DFT results

Within WC, YbMg2SbBi (P3m1) is found to have a computed VBM–CBM gap of 0.00 eV.

Within PBEsol, Ti2Si3C3Sn2 (P3m1) is found to have a N(E) within ~0.2 eV of EF of 0.577 states/eV per atom, a spin polarisation of the electronic states near the Fermi level of 10.47 % and a maximum local spin moment of 0.287 μ_B.

Within PBE+D3(BJ), ceria (CeO2) (Fm-3m) (-1% uniaxial strain along [110]) is found to have a lowest optical-branch frequency at the BZ center (negative for an imaginary mode) of 293.7 cm^-1.

MoVP2I2 (P-6m2) (at 0.5 GPa) was studied in PBEsol, where its computed VBM–CBM gap equals 0.00 eV.

Within PBEsol, VW2CN2 (Cm) (under biaxial strain of +1.5% in the (010) plane) is found to have a maximum distance from C to its first-shell neighbors of 2.176 angstrom and a strain perpendicular to the (010) plane of -0.747 %.

Within vdW-DF-C09, tantalum diselenide (TaSe2) (P63/mmc) (remark: without LO-TO splitting) is found to have a maximum zone-center phonon frequency (no LO-TO splitting) of 263 cm^-1.

cubic BTO (Pm-3m) was studied in optB88-vdW, where its computed minimum vertical band gap equals 1.861 eV. Experiment gives it a band gap of 3.41 eV (thermal gap from high-temperature equilibrium conductivity (above 600 C), conductivity minimum vs PO2).

Within GLLB-SC, an isolated sheet of ordered AsSbS1.5TeSe0.5 is found to have a CBM effective mass of 0.30 mₑ.